DFT results

ωB97M-V//ωB97X-D3(BJ) run on vapor-phase elimination of atomic H from TaHCl4 to give TaCl4 (remark: not checked against measurements) finished: bond strength (BDE, 0 K) = 2.39 eV
HSE06 ΔSCF on r2SCAN geometries run on InGaZnO4 (amorphous, quench rate = 270 K/ps), Ga atom (neighbours O at 1.83, 1.88 and 1.96 Å; H at 1.52 Å; nearest metal In at 3.08 Å; 1.52 Å from the defect) at an O vacancy holding two H (charge 0; as two H on metals; the missing O was bonded to 2 In and 1 Ga; nearest metals Ga at 1.8 Å, In at 2.3 Å, Zn at 2.8 Å, In at 2.9 Å and Zn at 3.5 Å) (remark: not checked against measurements; a learned potential made the glass; includes a lasting rearrangement of the glass) finished: ΔBE(Ga 2p) relative to the Ga mean in the defect-free film = -0.13 eV
optB88-vdW//rev-vdW-DF2 run on CH3N* → CH3* + N* on the Si-terminated NiSi2(111) surface (remark: the same calculation in rev-vdW-DF2 missed its lab check) finished: activation energy (E_a) relative to the adsorbed reactant state = 2.03 eV
transition-state theory on rev-vdW-DF2//r2SCAN+rVV10 run on β-Si3N4(0001) surface terminated with 6.0 OH nm⁻² and 6.0 NH nm⁻², reaction N-H* + MoOF4 → N-MoOF3* + HF, 1.50 nm² supercell, gas pressure 10 Pa (remark: this method missed its lab check on sticking probabilities; a lower path may exist; includes a surface proton's move; the slab has a lower form; with estimated vibrations) finished: log10[k(250 °C)/s⁻¹] for the adsorbed precursor state reacting = -9.2
HISS run on substitutional nitrogen impurity (N_O) in amorphous In-Ga-Zn-O of composition In:Ga:Zn = 4:1:1, n-type limit (E_F at the CBM), ½N2 and ½O2 reservoirs, O site with pre-defect bonds to In of 2.05, 2.18, 2.26 and 2.46 Å (remark: a learned potential made the glass; not checked against measurements, and a related check on crystals missed; one site in one model) finished: formation energy of the defect in the +1 charge state = 5.94 eV, formation energy of the defect in the -1 charge state = 4.27 eV
RPBE//rev-vdW-DF2 run on F* + HI* → I* + HF* on Rh(111) (remark: not checked against measurements) finished: energy change of the surface reaction, each species adsorbed on its own = -1.96 eV
PBEsol on HSE06 geometries run on SiO2 on Si(001) under 1.5% biaxial tension, model's 3 Si atoms bonded to three Si and one H in the Si in a stack (remark: atoms' shifts narrowly missed their lab check; one small model of the interface; the frozen core made Si's shifts 12% too large in test molecules) finished: mean initial-state Si 2p BE shift vs. the mean line inside the Si = -0.28 eV, lowest initial-state contribution to the Si 2p chemical shift from the mean peak position inside the silicon = -0.40 eV, maximum initial-state Si 2p CLS with respect to the Si-interior average = -0.06 eV
optB88-vdW//r2SCAN+rVV10 run on bare C54-TiSi2(001), reaction Mo(NtBu)2(NMe2)2 → Mo(NtBu)(NMe2)2* + NtBu* (Mo(NtBu)2(NMe2)2 = bis(tert-butylimido)bis(dimethylamido)molybdenum), 1.57 nm² cell (remark: not checked against measurements; other bonds change too; the slab has a lower form) finished: reaction energy to the adsorbed products relative to the separated reactants (annealed surface) = -4.40 eV
RPBE//rev-vdW-DF2 run on AlCl/CoAl(110), Al/Co-terminated surface, surface cell area 0.91 nm² (remark: not checked against measurements; lies above a mixture of thinner and denser layers in rev-vdW-DF2) finished: average chemisorption or physisorption energy per adsorbate at 2.2 per nm², negative if bound = -2.63 eV, average chemisorption or physisorption energy per adsorbate at 3.3 per nm², negative if bound = -2.62 eV, average chemisorption or physisorption energy per adsorbate at 4.4 per nm², negative if bound = -2.63 eV, average chemisorption or physisorption energy per adsorbate at 5.5 per nm², negative if bound = -2.55 eV
r²SCAN run on wurtzite-structure AlN with 33.3% of its cation sites occupied by Sb, zero stress, one Al32Sb16N48 special quasirandom structure (SQS) (remark: the gap is narrow, which makes responses unsure) finished: c-axis longitudinal acoustic velocity with piezoelectric stiffening = 7.33 km/s
transition-state theory on rev-vdW-DF2//r2SCAN+rVV10 (no better than guessing on published processes) run on bare Ru(0001) versus hydroxylated monoclinic ZrO2(-111), with 4.5 bridging OH per nm², initial uptake of tricarbonyl(trimethylenemethane)ruthenium after the inhibitor trimethoxy(propyl)silane (100 Pa; a layer with a one-molecule gap in each cell wherever it stays), precursor at 10 Pa (remark: this method missed its lab check on sticking probabilities; first steps on ideal surfaces, not a film's selectivity; the limits are for a further step that takes 1 s or no time; this approach missed its lab check on selectivity; uptake on Ru(0001) may be too high; uptake on ZrO2 may be too low) finished: lower limit of log_10[R_uptake(Ru(0001))/R_uptake(ZrO2)] at 150 °C = 8.0, lower limit of log_10[R_uptake(Ru(0001))/R_uptake(ZrO2)] at 250 °C = 7.4, lower limit of log_10[R_uptake(Ru(0001))/R_uptake(ZrO2)] at 350 °C = 6.9, upper bound on log10 of the uptake-rate ratio, Ru(0001) to ZrO2, at 150 °C = 16.7, upper bound on log10 of the uptake-rate ratio, Ru(0001) to ZrO2, at 250 °C = 14.7, upper bound on log10 of the uptake-rate ratio, Ru(0001) to ZrO2, at 350 °C = 13.0
ωB97M-V//ωB97X-D3(BJ) run on the gas-phase dissociation IrCp(CO)(CNMe)⁻ → IrCp(CNMe)⁻ + CO, CNMe: methyl isocyanide (remark: not checked against measurements; the ion is at best metastable; a dipole-bound anion wouldn't show in this basis) finished: dissociation energy (T = 0 K) = 1.37 eV
r²SCAN run on amorphous In-Ga-O with In:Ga = 1:2, O atom (bonded to 2 In and 1 Ga; 3.59 Å from the defect) at an O vacancy (charge 0; the missing O was bonded to 1 In and 2 Ga; nearest metals Ga at 1.6 Å, Ga at 1.7 Å, In at 2.2 Å, In at 3.3 Å and Ga at 3.5 Å) (remark: such values missed their lab check; a learned potential made the glass) finished: NQCC C_Q for ¹⁷O = 4.92 MHz, asymmetry η_Q of the quadrupole coupling tensor = 0.85
r2SCAN+rVV10 run on perovskite CaHfO3, (001) film at +1% biaxial strain, space group P21/m (remark: not checked against measurements) finished: CN_eff(Hf) = 6, maximum displacement d_max of Hf from its ideal site = 0.00 angstrom, maximum displacement d_max of O from its ideal site = 0.61 angstrom
ωB97M-V without VV10//ωB97X-D3(BJ) run on gaseous GaH2(OH2), name: aquadihydridogallium (remark: not checked against measurements) finished: rotationally averaged electronic polarisability in the static limit = 7.52 Å3
DD-PBE0 run on interstitial H in amorphous In-Zn-O with an In/Zn atomic ratio of 5/1, 174-atom cell, configuration 6 (remark: a learned potential made the glass; not checked against measurements) finished: charge transition level ε(+1/-1) below the CBM using the lowest-energy site of each charge state (-1 state restricted to the hydride) = -1.02 eV, energy of the conduction band minimum relative to the (+1/-1) transition level, between each charge state's most favourable site = -0.90 eV
ωB97M-V//ωB97X-D3(BJ) run on gas-phase DEA reaction V(O)H3 + e⁻ → V(O)H2⁻ + H (remark: not checked against measurements; unsure, as CCSD(T) disagrees) finished: thermochemical reaction threshold ΔE(0 K) = -0.03 eV
ωB97X-D3(BJ) run on gas-phase addition Mo((CH3)3CN)2(N(CH3)2)2 + NH3 → Mo((CH3)3CNH)((CH3)3CN)(N(CH3)2)2(NH2) finished: q_Hirshfeld(Mo) in the first reactant = 0.76 e, separation between the H and N atoms of the second reactant's reacting bond = 1.01 angstrom, H–N Mayer bond order in the second reactant (reacting bond) = 1.00
r²SCAN run on non-crystalline In–Ga–Zn oxide with [In]:[Ga]:[Zn] = 5:1:6, Zn atom (bonded to 4 O; 3.75 Å from the defect) at an O vacancy holding one H (charge -1; as H on metal; the missing O was bonded to 1 In, 1 Ga and 1 Zn; nearest metals In at 1.7 Å, In at 2.0 Å, In at 2.3 Å, Zn at 2.3 Å and Zn at 3.7 Å) (remark: such values missed their lab check; a learned potential made the glass; the structure isn't a minimum in HSE06; metals trap two of the electrons, and in HSE06 such forms are almost never as stable as charge +1) finished: ⁶⁷Zn quadrupolar coupling constant C_Q = -14.7 MHz, asymmetry η_Q of the quadrupole coupling tensor = 0.45
HSE06 run on α-quartz SiO2, Al–Al complex (AlSi–AlSi), charge -1, spin 1/2, about C1 symmetry, nucleus: O with 2 Al at 1.81 to 1.82 Å, with the most spin finished: smallest-magnitude principal value of the ¹⁷O hyperfine tensor = 85.0 MHz, ¹⁷O A-tensor eigenvalue of intermediate magnitude = 85.6 MHz, largest-magnitude principal value of the ¹⁷O hyperfine tensor = -307 MHz, A_iso^core(¹⁷O) = 109 MHz
transition-state theory on rev-vdW-DF2//r2SCAN+rVV10 (no better than guessing on published processes) run on pristine TiN(100) against an amorphous Al2O3 surface carrying 7.2 OH groups per nm², initial uptake of bis(tert-butylimido)bis(dimethylamido)molybdenum after the inhibitor 3-hexyne (100 Pa; a layer with a one-molecule gap in each cell wherever it stays), precursor pressure at the surface 10 Pa (remark: this method missed its lab check on sticking probabilities; first steps on ideal surfaces, not a film's selectivity; one patch of a glass that a learned potential made; the slab has a lower form; this approach missed its lab check on selectivity; uptake on TiN(100) is rough) finished: orders of magnitude in uptake-rate ratio, TiN(100) over Al2O3, at 150 °C = 0.2
RPBE-D3//r2SCAN+rVV10 run on H2S adsorbed on a free monolayer of MoS2, with one top S in 16 missing, coverage 0.72 per nm², intact (remark: not checked against measurements) finished: E_ads (negative for stable adsorption) = -0.02 eV
transition-state theory on ωB97M-V//PBE0-D3(BJ) with Lindemann falloff run on the gas-phase reaction Rh(EtCp)(cod) → RhH(cod) + cyclo[C(CHCH3)CHCHCHCH], cod: 1,5-cyclooctadiene (remark: this method missed its lab check on main-group rates) finished: log10(k/s⁻¹) at 300 °C and 100 Pa N2 = -18.9
scalar-relativistic Hartree-Fock run on isolated He⁰–Ir⁰ atom pair, spin-polarized (unrestricted), lowest state found (remark: unlike r2SCAN's) finished: number of unpaired electrons (n_α − n_β) at r = 1.5 Å = 3, number of unpaired electrons (n_α − n_β) at r = 1.6 Å = 3